gaseous B(OEt)⁺, doublet, cation of: ethoxoboron
functional: ωB97X-D3(BJ)
B-O internuclear distance: 1.211 Å

third transition state in the aqueous cleavage of the B-O bond of B(OH)F-OSi(OH)3 (a cluster model of borosilicate glass) by HF, 3 further explicit waters, etchant at 1 mol/L, associative path; at this point: B-O breaks
functional: B3LYP-D4/C-PCM
r(B–O_leaving): 2.206 Å
imaginary frequency magnitude: 87 cm⁻¹

the first transition state in the aqueous cleavage of the B-O bond of B(OH)2-OSi(OH)3 (a cluster model of borosilicate glass) by HF with HCl, 3 further explicit waters, etchant at 1 mol/L, its parts already together, associative path; at this point: B-F forms and H transfer
functional: B3LYP-D4/C-PCM
r(B–O_leaving): 1.395 Å
imaginary frequency magnitude: 395 cm⁻¹
length of the partially formed B-F bond: 1.855 Å
angle θ between the incipient bond and the bond to the leaving group (LG): 101 degrees

gaseous B(OH)2⁺, singlet, cation of: dihydroxoboron
functional: ωB97X-D3(BJ)
B(center)–O(ligand) distance: 1.260 Å
∠O–B–O: 173 degrees

second intermediate in the aqueous cleavage of the B-O bond of B(OH)2-OSi(OH)3 (a cluster model of borosilicate glass) by H2O2 (keeping its O-O bond), 3 further explicit waters, etchant at 1 mol/L, associative path; at this point: adduct
functional: B3LYP-D4/C-PCM
r(B–O_leaving): 1.662 Å

gaseous BOBr⁺, doublet, cation of: bromooxoboron
functional: ωB97X-D3(BJ)
B-O internuclear distance: 1.279 Å
B-Br internuclear distance: 1.766 Å
Br–B–O interatomic angle: 180 degrees

second transition state in the aqueous cleavage of the B-O bond of B(OH)F-OSi(OH)3 (a cluster model of borosilicate glass) by HF2⁻, 3 further explicit waters, etchant at 1 mol/L, associative path; at this point: B-O breaks and 2 H transfers
functional: B3LYP-D4/C-PCM
r(B–O_leaving): 2.134 Å
imaginary frequency magnitude: 107 cm⁻¹

first intermediate in the aqueous cleavage of the B-O bond of B(OH)2-OSi(OH)3 (a cluster model of borosilicate glass) by HF2⁻ with NH4⁺, 3 further explicit waters, etchant at 1 mol/L, its parts already together, associative path; at this point: adduct
functional: B3LYP-D4/C-PCM
r(B–O_leaving): 1.447 Å
new-bond length d(B–F): 1.456 Å
∠(new bond, bond to LG): 107 degrees

third transition state in the aqueous cleavage of the B-O bond of B(OH)2-OSi(OH)3 (a cluster model of borosilicate glass) by water (helped by H2SO4), 3 further explicit waters, etchant at 1 mol/L, its parts already together, associative path; at this point: B-O breaks
functional: B3LYP-D4/C-PCM
r(B–O_leaving): 1.797 Å
imaginary frequency magnitude: 101 cm⁻¹

intermediate in the aqueous cleavage of the B-O bond of B(OH)2-OB(OH)2 (a cluster model of B2O3) by water (helped by H3PO4), 3 further explicit waters, etchant at 1 mol/L, associative path; at this point: adduct
functional: B3LYP-D4/C-PCM
r(B–O_leaving): 1.478 Å

intermediate in the aqueous cleavage of the B-O bond of BF2-OSi(OH)3 (a cluster model of borosilicate glass) by HF2⁻, 3 further explicit waters, etchant at 1 mol/L, associative path; at this point: adduct
functional: B3LYP-D4/C-PCM
r(B–O_leaving): 1.443 Å

the third transition state in the aqueous cleavage of the B-O bond of B(OH)2-OB(OH)2 (a cluster model of B2O3) by H3PO4, 3 further explicit waters, etchant at 1 mol/L, associative path; at this point: B-O breaks
functional: B3LYP-D4/C-PCM
r(B–O_leaving): 1.922 Å
imaginary frequency magnitude: 185 cm⁻¹

second transition state in the aqueous cleavage of the B-O bond of B(OH)2-OSi(OH)3 (a cluster model of borosilicate glass) by HF2⁻ with NH4⁺, 3 further explicit waters, etchant at 1 mol/L, its parts already together, associative path; at this point: 2 H transfers
functional: B3LYP-D4/C-PCM
r(B–O_leaving): 1.557 Å
imaginary frequency magnitude: 551 cm⁻¹

B(OH)2-OB(OH)2 (B2O3 cluster model) + H2O at TS1 of aqueous B-O bond cleavage, 3 further explicit waters, in pure water, associative path; at this point: B-O forms
functional: B3LYP-D4/C-PCM
r(B–O_leaving): 1.411 Å
imaginary frequency magnitude: 216 cm⁻¹
length of the partially formed B-O bond: 1.918 Å
angle θ between the incipient bond and the bond to the leaving group (LG): 101 degrees

third transition state in the aqueous cleavage of the B-O bond of B(OH)2-OSi(OH)3 (a cluster model of borosilicate glass) by NH3, 3 further explicit waters, etchant at 1 mol/L, associative path; at this point: B-O breaks
functional: B3LYP-D4/C-PCM
r(B–O_leaving): 1.963 Å
imaginary frequency magnitude: 178 cm⁻¹

third transition state in the aqueous cleavage of the B-O bond of BF2-OSi(OH)3 (a cluster model of borosilicate glass) by water (helped by H3PO4), 3 further explicit waters, etchant at 1 mol/L, associative path; at this point: B-O breaks
functional: B3LYP-D4/C-PCM
r(B–O_leaving): 2.193 Å
imaginary frequency magnitude: 73 cm⁻¹